Calculated properties

| compound | system | theory | remark | result |
|---|---|---|---|---|
| bare (101)-oriented anatase TiO2 surface | etch step F2(g) → F (on 1 O) + F (on 1 Ti) (F2 breaking its F-F bond), in-plane cell area of 1.16 nm² | HSE06-D3(BJ)//r2SCAN+rVV10 | not checked against measurements | reactant adsorption energy (negative if bound) -0.09 eV; E(product) − E(separated reactants) -1.93 eV |
| a-InGaZnO4 (6.9 OH/nm²) | reaction O-H* + In(NMe2)3 → O-In(NMe2)2* + HNMe2 (first ligand exchange), simulation cell of area 1.16 nm² | r2SCAN+rVV10 | not checked against measurements; one patch of a glass that a learned potential made | reactant adsorption energy (negative if bound) -3.48 eV; final-state energy with the by-product desorbed, referenced to the isolated reactants -2.08 eV; energy of the separated products relative to the separated reactants for the best site identified -2.69 eV; reaction energy from isolated reactants to adsorbed products (before desorption) -2.90 eV; ΔE_des (gaseous product) 0.82 eV |
| silanol-terminated alpha-cristobalite SiO2 (101) surface, 4.9 OH nm⁻², all single silanols | etch step (*CH2)2(*O)SiF + H(g) → (*CH2)(*O)SiHF + *CH2• (H• breaking the Si-C back bond, from the Si side; CH2 in place of two of the site's O neighbours), cell area 1.63 nm² | RPBE//r2SCAN+rVV10 | not checked against measurements | adsorption energy before reaction (negative if bound) 0.05 eV |
| WO3(001) (monoclinic phase, bare surface) | etch step HBr(g) → Br (on 1 W) + H (on 1 O) (HBr splitting its H-Br bond, starting over W and O), cell area 1.08 nm² | HSE06-D3(BJ)//r2SCAN+rVV10 | not checked against measurements | adsorption energy before reaction (negative if bound) -0.53 eV; E(product) − E(separated reactants) -0.45 eV |
| H/4H-SiC(0001) at a coverage of one H on every surface Si site | etch step (*C)3Si• + CH3F(g) → (*C)3SiF + CH3(g) (the dangling bond taking F from CH3F), in-plane cell area of 0.98 nm² | rev-vdW-DF2//r2SCAN+rVV10 | not checked against measurements; on the hexagonally stacked one of this polytype's two terraces | reactant adsorption energy (negative if bound) -0.13 eV; ΣE(isolated products) − ΣE(isolated reactants) -1.51 eV; reaction energy from separated reactants to adsorbed products -1.63 eV; E_des of the gaseous product 0.12 eV |
| bare GaN(10-10) surface | reaction Al(CH3)3(g) → Al(CH3)2* + CH3* (dissociative adsorption; Al(CH3)2 goes to the N atom and CH3 to the Ga atom) at two top atoms that face each other across a trough (bare Ga and bare N), surface supercell of 1.32 nm² | RPBE//r2SCAN+rVV10 | not checked against measurements | adsorption energy before reaction (negative if bound) -0.62 eV; energy of the product relative to the separated reactants -1.12 eV |
| InAs(110) at zero adsorbate coverage | etch step *InF + F2(g) → *InF-F + F (on 1 As), where F is shared with In (F2 splitting its F-F bond; once the site has reacted with 1 F2), cell area 1.57 nm² | rev-vdW-DF2//r2SCAN+rVV10 | not checked against measurements | adsorption energy before reaction (negative if bound) -0.21 eV; E(product) − E(separated reactants) -5.36 eV |
| fluorinated bixbyite In2O3(111), with 3.4 F per nm² | ligand transfer F* + GaCl3 → Cl* + GaFCl2, which hands Cl to a top In atom (originally bonded to 3 O and 3 F), 1.78 nm² cell | RPBE//r2SCAN+rVV10 | not checked against measurements; the reagent may bind far more strongly at the surface's O | adsorption energy before reaction (negative if bound) -0.73 eV |
| α-Al2O3(0001) hydroxylated to 5.1 terminal OH/nm² and 5.1 bridging OH/nm² | reaction O-H* + Si2Cl6 → O-Si(SiCl3)Cl2* + HCl (first ligand exchange; SiCl3 = trichlorosilyl), simulation cell of area 1.37 nm² | rev-vdW-DF2//r2SCAN+rVV10 | not checked against measurements | reactant adsorption energy (negative if bound) -0.46 eV; final-state energy with the by-product desorbed, referenced to the isolated reactants -0.70 eV; energy of the separated products relative to the separated reactants for the best site identified -0.78 eV; reaction energy from isolated reactants to adsorbed products (before desorption) -0.94 eV; ΔE_des (gaseous product) 0.23 eV |
| otherwise H-terminated Ge(001)-(2×1) | reaction SnH4(g) → SnH3* + H* (dissociative adsorption; SnH3 goes to the Sn atom and H to the Ge atom) at the two atoms of one dimer (bare Ge and bare Sn), surface supercell of 2.56 nm² | RPBE//r2SCAN+rVV10 | not checked against measurements | adsorption energy before reaction (negative if bound) 0.05 eV; reaction energy relative to the separated reactants, product at the best site found -1.11 eV |
| H-covered Si(111) with one adatom bound to each topmost Si | etch step (*Si)Si(OH)3 + H(g) → *Si• + SiH(OH)3(g) (H• breaking the last Si-Si back bond), in-plane cell area of 1.15 nm² | RPBE//r2SCAN+rVV10 | not checked against measurements | reactant adsorption energy (negative if bound) 0.03 eV; ΣE(isolated products) − ΣE(isolated reactants) -1.47 eV; reaction energy from separated reactants to adsorbed products -1.28 eV; E_des of the gaseous product -0.19 eV |
| β-phase Si3N4(0001) at coverages of 6.0 NH2 nm⁻² and 6.0 NH nm⁻² | reaction N-Ti(NH2)(NMe2)2* + NH3 → N-Ti(NH2)2(NMe2)* + HNMe2 (co-reactant's ligand exchange; following N-H* + Ti(NMe2)4 → N-Ti(NMe2)3* + HNMe2 and then N-Ti(NMe2)3* + NH3 → N-Ti(NH2)(NMe2)2* + HNMe2; the grafted Ti is bonded to one NH of the surface), simulation cell of area 1.50 nm² | r2SCAN+rVV10 | not checked against measurements | reactant adsorption energy (negative if bound) -0.35 eV; final-state energy with the by-product desorbed, referenced to the isolated reactants 0.32 eV; energy of the separated products relative to the separated reactants for the best site identified 0.22 eV; reaction energy from isolated reactants to adsorbed products (before desorption) 0.22 eV; ΔE_des (gaseous product) 0.10 eV |
| bare InP(110) surface | reaction CBr4(g) → CBr3* + Br* (dissociative adsorption; CBr3 goes to the P atom and Br to the In atom) at two bonded surface atoms (bare In and bare P), surface supercell of 1.47 nm² | ωB97M-V//r2SCAN+rVV10 | not checked against measurements | adsorption energy before reaction (negative if bound) -0.51 eV; energy of the product relative to the separated reactants -2.77 eV |
| ZnF2(110) | ligand transfer F* + SiHCl(CH3)2 → H* + SiFCl(CH3)2, which hands H to a top Zn atom (originally bonded to 5 F), cell area 1.65 nm² | r2SCAN+rVV10 | not checked against measurements | adsorption energy before reaction (negative if bound) -1.16 eV; energy change of reaction, separated reactants to products after desorption -0.01 eV; reaction energy from the separated reactants to the adsorbed products, before desorption -1.20 eV; E_des(product) 1.19 eV |
| β-Ga2O3(010) with a hydroxyl coverage of 5.8 terminal plus 5.8 bridging OH per nm² | reaction O-H* + SiH3(NiPr2) → O-SiH3* + HNiPr2 (first ligand exchange), simulation cell of area 1.37 nm² | r2SCAN+rVV10 | not checked against measurements | reactant adsorption energy (negative if bound) -0.84 eV; energy of the separated products relative to the separated reactants for the best site identified -0.81 eV |
| otherwise H-covered GaN(0001) | reaction NH3(g) + CH3* → NH2* + CH4(g) (exchange with a surface group; the molecule's H atom bonds to the surface group's C atom, and the rest of the molecule stays on the surface) at a surface Al atom next to Ga, H on three top atoms in four, a neighbouring Ga bears H, 1.05 nm² cell | HSE06-D3(BJ)//r2SCAN+rVV10 | not checked against measurements | adsorption energy before reaction (negative if bound) -1.99 eV; energy change on going from the separated reactants to the separated products -1.04 eV; reaction energy from separated reactants to adsorbed products, before desorption -1.37 eV; energy required to desorb the gaseous product 0.33 eV |